{"formula": "undercoordinated Si site (three C neighbors, one dangling bond) to which O has been added near the boundary between SiO2 and the polar planes of 4H-SiC", "case": "0.8 Å into the 4H-SiC from its (0001) silicon-face interface with SiO2 (interface 1)", "xc": "HSE06", "remark": "one site in one model; a lower structure may be missing; the passivant also bonds to other atoms; the defect moves or rebonds away from this site; this method missed its lab check", "transition level above valence band of 4H-SiC (+1/-1) [eV]": 0.58}